Computed values

Compound; Space group; Theory; Shear modulus [GPa]; E [GPa]
ZrTaC2; P63/mmc; r2SCAN meta-GGA; 131; 339
AlZr3GeSiSe3; P-4m2; r2SCAN meta-GGA; 77; 187
Y15Ge32; P321; r2SCAN meta-GGA; 46; 114
YNi3Rh3As4; P-6m2; r2SCAN meta-GGA; 64.8; 173
NiMo4S8; P63mc; r2SCAN meta-GGA; 50; 126
InO; I4/mmm; r2SCAN meta-GGA; 27; 75
NaAcTe2; R-3m; r2SCAN+rVV10; 17; 42
Ho2InGe2; P4/mbm; r2SCAN meta-GGA; 34; 88
CdNiGe2O6; C2/c; r2SCAN meta-GGA; 52; 138
KY2ThSb2Te2; R-3m; r2SCAN+rVV10; 27; 68
AsSeBr; P21/c; r2SCAN+rVV10; 6; 15
MoSb2O8; P21; r2SCAN meta-GGA; 78; 187
CaV2O6·4H2O; P-1; r2SCAN meta-GGA; 18; 47
Mo2Te3Se; P-6m2; r2SCAN+rVV10; 31; 75
Ti3MoN5; Cm; r2SCAN meta-GGA; 167; 409
ScNbCo2Si2; Pmn21; r2SCAN meta-GGA; 99; 250